HSEsol gives zinc blende CdS a theoretical least direct gap of 2.03 eV, a density of 4.87 g/cm³ and an energy above competing phases of -411 meV/atom. When it is measured, the band gap is 2.4 eV (sphalerite) and the density is 4.82 g/cm³ (cubic).

DFT-r2SCAN predicts that Co3F14 (P-3) has a theoretical least direct gap of 0.47 eV.

r²SCAN+rVV10 gives CrI2 (C2/m) a theoretical least direct gap of 0.90 eV.

DFT-HSE06 predicts that Cs2LaBiS4 (R-3m) has a theoretical least direct gap of 2.40 eV.

DFT-HSE06 gives PtGeS (Pca21) a theoretical least direct gap of 1.96 eV.

r²SCAN+rVV10 predicts that RbK4Cl5 (I4/m) has a theoretical least direct gap of 5.01 eV.

DFT-HSE06 gives Lu3RhO6 (R3) a theoretical least direct gap of 3.93 eV.

DFT-HSE06 predicts that Tl2InBr3 (Cmcm) has a theoretical least direct gap of 2.29 eV.

DFT-HSE06 predicts that CsZn2(BO3)F2 (R32) has a theoretical least direct gap of 6.08 eV.

DFT-r2SCAN gives HgZrS2 (P63/mmc) (no spin) a theoretical least direct gap of 0.50 eV.

DFT-HSE06 gives Bi(OH)2F (P21/m) a theoretical least direct gap of 5.06 eV, a density of 6.68 g/cm³ and an energy above competing phases of 55 meV/atom.

r²SCANh gives CsNa3TiS4 (P-43m) a theoretical least direct gap of 3.93 eV, a density of 2.07 g/cm³ and an energy above competing phases of 19 meV/atom.

DFT-HSE06 gives Ag2BeF4 (P-42m) a theoretical least direct gap of 4.01 eV.

DFT-HSE06 predicts that Tb2Cl5F (Pm) (remark: 4f levels left out) has a theoretical least direct gap of 5.32 eV.

DFT-HSE06 predicts that CuGaI4 (I-4) has a theoretical least direct gap of 2.91 eV.

DFT-HSE06 gives Na2LiAsS4 (I-42m) a theoretical least direct gap of 3.00 eV and a density of 2.33 g/cm³.